Computed values

| Compound | Space group | System | Theory | Remark | Result |
|---|---|---|---|---|---|
| S3SnTeTi | - | free-standing 2D crystal | DFT (LDA) | - | density of states within about 0.2 eV of the Fermi level 0.218 states/eV per atom |
| N2TiZr | C2/m, no. 12 | -1.5% axial strain in the [100] direction | DFT-PBEsol | - | density of states within about 0.2 eV of the Fermi level 0.389 states/eV per atom; energy relative to the unstrained cell 2.748 meV/atom; uniaxial stress, positive in tension -5.486 GPa |
| AgAl5NiRh | P3m1, no. 156 | P = 4 GPa | SCAN | - | density of states within about 0.2 eV of the Fermi level 0.216 states/eV per atom |
| GeHf2Pt | P21/m, no. 11 | +1.5% biaxial strain in (001), no Poisson relaxation | DFT-PBEsol | - | density of states within about 0.2 eV of the Fermi level 0.663 states/eV per atom; energy relative to the unstrained cell 9.599 meV/atom; mean in-plane stress, positive in tension 5.296 GPa |
| CoPtNi2Si5 | Imm2 | - | TM | - | density of states within about 0.2 eV of the Fermi level 0.393 states/eV per atom |
| SeTe2 | P-3m1, no. 164 | - | HSE06+D3(BJ) | doubtful | density of states within about 0.2 eV of the Fermi level 0.174 states/eV per atom |
| Bi2SnZn | I-42d, no. 122 | - | DFT-PBEsol | - | density of states within about 0.2 eV of the Fermi level 0.105 states/eV per atom |
| WMoIrRh | Pmmm | - | DFT (LDA) | - | density of states within about 0.2 eV of the Fermi level 0.456 states/eV per atom; mean Fermi velocity 7.317 10⁵ m/s |
| Ta2W4Mo | R-3m | - | LAK | - | density of states within about 0.2 eV of the Fermi level 0.350 states/eV per atom |
| CoGeSc2Sn | C2/m, no. 12 | - | SG4 | - | density of states within about 0.2 eV of the Fermi level 0.619 states/eV per atom |
| rhombohedral Bi | R-3m, no. 166 | +2% biaxial strain in (10-10), no Poisson relaxation | DFT-PBEsol | - | density of states within about 0.2 eV of the Fermi level 0.103 states/eV per atom; energy relative to the unstrained cell 6.528 meV/atom; mean in-plane stress, positive in tension 1.585 GPa |
| NbS5SeSn2 | P3m1, no. 156 | - | DFT (LDA) | - | density of states within about 0.2 eV of the Fermi level 0.279 states/eV per atom |
| BiCu6Pd2Sb | P-6m2, no. 187 | - | WC | doubtful | density of states within about 0.2 eV of the Fermi level 0.359 states/eV per atom |
| CaIn2Ir2 | I4/mmm, no. 139 | +3% [001] uniaxial strain, lateral dimensions fixed | DFT-r2SCAN | - | density of states within about 0.2 eV of the Fermi level 0.439 states/eV per atom; uniaxial stress, positive in tension 5.104 GPa |
| CoHf2V3 | R-3m, no. 166 | P = 15 GPa | SCAN+rVV10 | - | density of states within about 0.2 eV of the Fermi level 0.745 states/eV per atom |
| CuIn2Bi | R3m | +2.4% biaxial strain in the (0001) plane | SCAN | - | density of states within about 0.2 eV of the Fermi level 0.383 states/eV per atom; mean Fermi velocity 9.884 10⁵ m/s |
| Ca2Pd2Zn | Immm, no. 71 | - | BLYP | - | density of states within about 0.2 eV of the Fermi level 0.413 states/eV per atom |
| AuCu3Sn4 | C2/m | -2.4% biaxial strain in the (100) plane | DFT (LDA) | - | density of states within about 0.2 eV of the Fermi level 0.318 states/eV per atom |
| Co2Fe3Ni5 | P3m1, no. 156 | - | DFT-PBEsol | - | density of states within about 0.2 eV of the Fermi level 1.259 states/eV per atom; spin polarisation near the Fermi level -47.22 %; largest spin moment on one atom 2.358 μB |
| Be5Fe | F-43m, no. 216 | +3% [001] uniaxial strain, lateral dimensions fixed | DFT-PBEsol | - | density of states within about 0.2 eV of the Fermi level 0.550 states/eV per atom; spin polarisation near the Fermi level -60.95 %; largest spin moment on one atom 1.344 μB; magnetocrystalline anisotropy (positive for an easy axis) 0.012 meV/atom; magnetocrystalline anisotropy per volume (positive for an easy axis) 0.227 MJ/m³; orbital moment of the most magnetic element 0.109 μB |
| AsHgIn | C2/m, no. 12 | - | DFT-PBEsol | - | density of states within about 0.2 eV of the Fermi level 0.362 states/eV per atom |
| Al5As4Sb | R-3m, no. 166 | - | DFT-PBEsol | doubtful | density of states within about 0.2 eV of the Fermi level 0.317 states/eV per atom |
| Ba4Ni | Fdd2, no. 43 | - | DFT-PBEsol | - | density of states within about 0.2 eV of the Fermi level 0.867 states/eV per atom |
| MoS3Ta2Te3 | Cm, no. 8 | - | optPBE-vdW | - | density of states within about 0.2 eV of the Fermi level 0.312 states/eV per atom |
| FeTa5 | P4/mmm, no. 123 | - | DFT (LDA) | - | density of states within about 0.2 eV of the Fermi level 0.861 states/eV per atom; spin polarisation near the Fermi level 4.03 %; largest spin moment on one atom 0.597 μB |
| PtRu7W2 | P3m1, no. 156 | - | DFT-PBEsol | - | density of states within about 0.2 eV of the Fermi level 0.856 states/eV per atom |
| AlNi5Se2 | I4/mmm, no. 139 | +1.5% biaxial strain parallel to (001) | vdW-DF-cx | - | density of states within about 0.2 eV of the Fermi level 0.600 states/eV per atom |
| InVW | P3m1, no. 156 | - | DFT (LDA) | - | density of states within about 0.2 eV of the Fermi level 0.320 states/eV per atom; mean Fermi velocity 4.518 10⁵ m/s |
| Al2Co5V | R-3m, no. 166 | - | DFT-HSE06 | doubtful: the run may have ended in a false, metastable or unconverged electronic or spin state | density of states within about 0.2 eV of the Fermi level 0.295 states/eV per atom; spin polarisation near the Fermi level 14.62 %; largest spin moment on one atom 1.608 μB |
| Pb2Hg3S2Te3 | Imm2 | at 6 GPa | GAM | - | density of states within about 0.2 eV of the Fermi level 0.279 states/eV per atom |
| Al3Ir2RuSc3 | P-62m, no. 189 | -3.6% axial strain in the [0001] direction | DFT-r2SCAN | - | density of states within about 0.2 eV of the Fermi level 0.739 states/eV per atom; energy relative to the unstrained cell 7.864 meV/atom; uniaxial stress, positive in tension -4.415 GPa |
| AsGa2In2Sb3 | R-3m, no. 166 | lattice parameters set to In2Ga2PSb3 values | DFT (LDA) | doubtful | density of states within about 0.2 eV of the Fermi level 0.521 states/eV per atom |